First-principles data

Within PBE, half-Heusler NiMnSb is found to have a lattice parameter a of 5.910 Å. Measurements on it find a = 5.915 Å (MgAgAs type). rhombohedral ordered In₀.₈Al₀.₂P₀.₆Sb₀.₄ (R3m) was studied in PBEsol (remark: without LO-TO splitting), where its top zone-centre optical mode equals 415 cm⁻¹. The (1 0 0) facet of tetragonal chromium niobate (I4̄m2) (5.8 Å slab) was studied in PBEsol, where its average distance from each atom to its closest neighbor equals 1.886 Å, its geometric slab thickness excluding atomic radii equals 4.442 Å and its min. internuclear distance equals 1.812 Å. HfSnS4 (Imma) was studied in MACE-MPA-0 (machine-learned potential), where its bulk modulus B0 equals 42 GPa. The (100) surface of HInO2 (Pmn21) (16.7 Å film) was studied in r²SCAN+rVV10, where its ionization potential (IP) equals 6.7 eV. Within EAM (force field), orthorhombic CoPtNi (Imm2) is found to have a bulk modulus B0 of 205 GPa. Within PBEsol, Mn incorporated on the W sublattice (Mn_{W}) (site 1 of 2) in trigonal TaW₂Mo₂C₅ (P3m1) (16.7% Mn doping) is found to have a lattice parameter a of 2.903 Å, a c of 14.08 Å, a ⟨dNN⟩ (dopant site, 6-fold coordination) of 2.128 Å and a per-atom volume change ΔV/V0 of -1.431 %. Within PBE, the (0 0 1) facet of monoclinic hafnium oxide (13.2 Å slab) is found to have an E_vac − E_CBM of 3.2 eV. When HfO2 (phase not stated) is measured, the electron affinity is 2.5 eV. F substituting for O in RbAuO (I4/mmm) (25% F) was studied in revPBE+D3, where its total magnetic moment per cell equals 1 Bohr magnetons and its maximum site-projected spin moment equals 0.226 Bohr magnetons. Si substituting for As (site 5 of 6) in In2AlAs3 (P3m1) (1 in 24) was studied in r²SCAN+rVV10 (remark: doubtful: the moment doesn't fit the electron count, so bands are partly filled on this k-mesh), where its total magnetic moment per cell equals 0.556 Bohr magnetons and its maximum site-projected spin moment equals 0.082 Bohr magnetons. Within PBEsol, the (112̄0) facet of trigonal ordered Mg₀.₂₅Zn₀.₇₅S (P3m1) (3.8 Å slab) is found to have an ionization potential (IP) of 6.4 eV. Within PBEsol, rhombohedral ScBiAl₂O₆ (R3) is found to have an electron effective mass of 0.59 mₑ.